Simulation summary

Crystal  System  Functional  Remark  −(1/N)(dE/dx)_n at E = 290 eV [eV Å²]  −(1/N)(dE/dx)_n at E = 871 eV [eV Å²]  −(1/N)(dE/dx)_n at E = 2902 eV [eV Å²]  −(1/N)(dE/dx)_n at E = 8705 eV [eV Å²]
an isolated pair of neutral Ru and Ir atoms  lowest electronic state found, classical scattering by the repulsive part of the potential, Ir striking Ru at rest, by laboratory energy  scalar-relativistic r²SCAN  not checked against measurements  632  1300  2620  4440